[r²SCAN+rVV10] (2×1)-reconstructed Ge(100) surface with each dimer atom capped by a single H, etch step (*Ge)2(*GeH)GeH + HF(g) → (*Ge)2(*GeH)GeF + H2(g) (HF replacing H), cell area 1.28 nm²: Ge-F distance at the transition state (a bond that the reaction forms) = 2.15 Å, H-H distance at the transition state (a bond that the reaction forms) = 0.90 Å, scissile F–H bond length in the transition structure = 1.34 Å, scissile Ge–H bond length in the transition structure = 1.89 Å, lower bound on the imaginary frequency of the transition state = 962 cm^-1